{"formula": "rhombohedral perovskite mercury titanate", "sg": "R-3c", "xc": "HSE06 hybrid DFT", "formation energy per atom [eV per atom]": -1.94}
{"formula": "BaBiO3", "sg": "P-1", "xc": "DFT (PBEsol)", "formation energy per atom [eV per atom]": -1.84}
{"formula": "Hf2Te", "sg": "C2/m", "xc": "r2SCAN+rVV10", "formation energy per atom [eV per atom]": -0.50}
{"formula": "LiVO2", "sg": "C2/m", "xc": "r2SCAN+U", "formation energy per atom [eV per atom]": -2.48}
{"formula": "N5Ti2W3", "sg": "C2/m", "xc": "r2SCAN meta-GGA", "formation energy per atom [eV per atom]": -0.95}
{"formula": "Li4BaCa2Si2N6", "sg": "C2/m", "xc": "r2SCAN meta-GGA", "formation energy per atom [eV per atom]": -0.99}
{"formula": "B4HK2N5", "sg": "P2_1/c", "xc": "r2SCAN meta-GGA", "formation energy per atom [eV per atom]": -1.02}
{"formula": "HfMoB4", "sg": "P6/mmm", "xc": "r2SCAN meta-GGA", "formation energy per atom [eV per atom]": -0.66}
{"formula": "Ga6GdO36Y17", "sg": "Cm", "xc": "r2SCAN meta-GGA", "formation energy per atom [eV per atom]": -3.44}
{"formula": "Ir8Li9Pt2Te20", "sg": "P-3m1", "xc": "r2SCAN+rVV10", "formation energy per atom [eV per atom]": -0.56}
{"formula": "hexagonal magnesium boron nitride", "xc": "HSE06 hybrid DFT", "formation energy per atom [eV per atom]": -0.90}
{"formula": "Li3NbS4", "sg": "I-43m", "xc": "r2SCAN+rVV10", "formation energy per atom [eV per atom]": -1.36}